First-principles data

N adsorbed on clean Ge(100)-p(2×2) with tilted dimers, 1.6 atoms/nm², surface area of 1.28 nm² per cell
functional: r2SCAN+rVV10
remark: a rebuilt layer, which a real surface needn't reach
average Bader charge, before surface modification, on surface Ge atoms that receive 1 added N: 0.02 e
average Bader charge on surface Ge atoms with 1 added N, after surface modification: 0.57 e
initial mean bond distance to back-bonded Ge neighbours, intact bonds, for surface Ge that takes up 1 added N: 2.512 Å
average length of the unbroken Ge–Ge back bonds after surface modification, for surface Ge atoms with 1 added N attached: 2.504 Å

ordered Hf0.5Zr0.5O2 [P-1], boron on the oxygen site, ordered alloy, Wyckoff 2i, site environment 1 Hf + 2 Zr + 1 O, d_avg = 2.20 Å
functional: r2SCAN with HSE06 band edges
zero-phonon line for electron capture in charge state +4: 2.78 eV
lattice relaxation energy for electron capture by the +4 charge state: 1.76 eV
free-to-bound emission linewidth at 300 K (electron capture in charge state +4): 0.73 eV

adsorbed tantalum cluster of 2 atoms on clean monoclinic HfO2(-111), most stable flat-lying geometry
functional: r2SCAN+rVV10
min. d(Ta–Ta), intracluster: 2.42 Å
shortest adsorbate–O(surface) distance: 2.03 Å
net atomic charge summed over the cluster, Bader method: 0.73 e
μ_spin(cluster), Hirshfeld: 0.4 μ_B
energy to detach the cluster from the support with its shape held frozen (positive if bound): 5.98 eV

C at the Σ27 (115)[1-10] symmetric tilt grain boundary in fcc Cu, interstitial impurity, 3.01 impurity atoms per nm²
functional: LAK + Landauer transport
remark: the same calculation in r2SCAN missed its lab check on pure metals' clean boundaries; may depend on the cell's size; the solute changed the boundary's structure; may not be converged
solute-induced increase in specific grain boundary resistance: 0.245 fΩ m²
areal resistance: 0.369 fΩ m²
⟨R⟩, average electron reflection probability: 29.4 %
area-normalised Landauer conductance, G/A: 0.7957 ×10¹⁵ S/m²

H interstitial in low-density amorphous InGaZnO4 (5.24 g/cm³), charge state -1, H bonded to two Zn atoms (1.61 and 1.72 Å), closest O 2.63 Å away from H
functional: DFT (r2SCAN)
remark: a learned potential made the glass; this method's wavenumbers just missed their lab check
top harmonic frequency among the H vibrations: 1689 cm⁻¹
q_Bader(H): -0.43 e

Al(N(CH3)2)2* → Al(N(CH3)2)* + N(CH3)2* on the Al/Co-terminated CoAl(110) surface
functional: RPBE//rev-vdW-DF2
remark: this method puts whole depositions too far uphill
Δ_rE for separately adsorbed species: -0.06 eV

gas-phase reaction GeCl3(NMe2) → GeCl3 + NMe2
functional: a collision-limit estimate on r2SCAN-D4//PBE0-D3(BJ)
remark: not checked against measurements
log10 of the upper limit to the high-pressure-limit rate constant (s⁻¹) at 200 °C: -9.9
log10 of the upper limit to the high-pressure-limit rate constant (s⁻¹) at 300 °C: -4.7
log10 of the upper limit to the high-pressure-limit rate constant (s⁻¹) at 400 °C: -1.1

PSG with a 1:8 P:Si atomic ratio (modeled as Si32P4O74), reaction P-O + H2 → P-H + H-O of one molecule with one P-O bond, at one 1.58 Å bond chosen for a low-energy saddle point, where the P under attack has 4 O neighbours and the leaving O has 1 P and 1 Si, its other bond lying at 143° to this one
functional: PBE0-D3(BJ) on r2SCAN+rVV10 geometries
remark: barely checked against measurements; the glass is a bond-switching model; probably about 0.2 eV too low, to judge by coupled cluster on molecules; the highest of 2 saddles; the H passes by way of another atom; a higher saddle may lie on the way
transition-state energy relative to the gas-phase molecule and pristine glass: 2.03 eV
transition-state energy above the molecule's lowest state beside the bond: 2.06 eV